a single Ti adatom at a B step (with a triangular microfacet) of Ag(111) | transition-state theory on r2SCAN+rVV10 (remark: this method missed its lab check on barriers; the adatom is metastable, as it's lower once it enters or rearranges the surface; the prefactor is assumed, and may be tenfold off; only a scale, as the barrier is under 3 kT) | per-path rate constant for interlayer exchange down the step at 25 °C: 1.6e+11 s⁻¹ | per-path rate constant for interlayer exchange down the step at 100 °C: 2.5e+11 s⁻¹ | per-path rate constant for interlayer exchange down the step at 250 °C: 4.3e+11 s⁻¹ | per-path rate constant for interlayer exchange down the step at 400 °C: 5.8e+11 s⁻¹
Zr/Pt(111) (single adatom, B step, triangular microfacet) | transition-state theory on RPBE with PBEsol's prefactor (remark: the same calculation in r2SCAN+rVV10 missed its lab check on barriers; the adatom is metastable, as it's lower once it enters or rearranges the surface; the program warned about an electronic state; the prefactor is assumed, and may be tenfold off; only a scale, as the barrier is under 3 kT) | per-path rate constant for interlayer exchange down the step at 25 °C: 4.6e+11 s⁻¹ | per-path rate constant for interlayer exchange down the step at 100 °C: 6.6e+11 s⁻¹ | per-path rate constant for interlayer exchange down the step at 250 °C: 9.9e+11 s⁻¹ | per-path rate constant for interlayer exchange down the step at 400 °C: 1.2e+12 s⁻¹